- V_O + 1H defect complex in low-density a-InGaZnO4, ρ = 4.75 g cm⁻³, charge -1, with H bonded to Ga at 1.53 Å, and 2.75 Å from the nearest O: r2SCAN meta-GGA (remark: a learned potential made the glass; this method's wavenumbers just missed their lab check) highest harmonic wavenumber of H 2034 cm-1, net charge on H by Bader partitioning -0.37 e
- O vacancy filled by one H in amorphous In-Ga-Zn oxide, In:Ga:Zn atomic ratio 4:1:1, charge -1, with H bonded to Zn at 1.68 Å, In at 1.87 Å, and 2.56 Å from the nearest O: r2SCAN meta-GGA (remark: a learned potential made the glass; this method's wavenumbers just missed their lab check) highest harmonic wavenumber of H 1712 cm-1, net charge on H by Bader partitioning -0.46 e
- hydrogen interstitial (H_i) in a-In-Ga-Zn-O with In:Ga:Zn = 3:1:1, charge -1, with H bonded to Zn at 1.61 Å, In at 1.86 Å, and 2.13 Å from the nearest O: r2SCAN meta-GGA (remark: a learned potential made the glass; this method's wavenumbers just missed their lab check) highest harmonic wavenumber of H 1673 cm-1, net charge on H by Bader partitioning -0.37 e
- interstitial H in amorphous Ga2O3, charge -1, with H bonded to Ga at 1.52 Å, and 2.39 Å from the nearest O: r2SCAN meta-GGA (remark: a learned potential made the glass; this method's wavenumbers just missed their lab check) highest harmonic wavenumber of H 2091 cm-1, net charge on H by Bader partitioning -0.34 e